{"formula": "BeAg2I4", "sg": "No. 121", "xc": "vdW-DF3-opt2", "mean electron effective mass [electron masses]": 0.23}
{"formula": "La3YO4Br2I2", "sg": "I4mm", "xc": "r2SCAN+D3(BJ)", "mean electron effective mass [electron masses]": 0.95}
{"formula": "BaSrAg2PAs", "sg": "No. 44", "xc": "r²SCAN", "mean electron effective mass [electron masses]": 0.05}
{"formula": "In2Al5As7", "sg": "R3m", "xc": "GAM", "mean electron effective mass [electron masses]": 0.06}
{"formula": "Cu2CdCl4", "sg": "No. 111", "xc": "GFN1-xTB (tight binding)", "mean electron effective mass [electron masses]": 0.58}
{"formula": "CsKS", "sg": "No. 166", "xc": "PBEsol", "mean electron effective mass [electron masses]": 0.35}
{"formula": "Ba2PbSrO4", "sg": "No. 65", "xc": "optB88-vdW", "mean electron effective mass [electron masses]": 0.57}
{"formula": "Ag2In2TeS3", "sg": "No. 5", "xc": "r²SCAN", "mean electron effective mass [electron masses]": 0.11}
{"formula": "CdZn2SSe2", "sg": "Cm", "xc": "r2SCAN+D3(BJ)-ATM", "mean electron effective mass [electron masses]": 0.14}
{"formula": "Ba3Bi2Se6", "sg": "No. 166", "xc": "LAK", "mean electron effective mass [electron masses]": 0.42}
{"formula": "Ca2LaTaO6", "sg": "No. 12", "xc": "vdW-DF2", "mean electron effective mass [electron masses]": 0.89}
{"formula": "Au2In2TeSe3", "sg": "C2", "xc": "SCAN+rVV10", "mean electron effective mass [electron masses]": 0.28}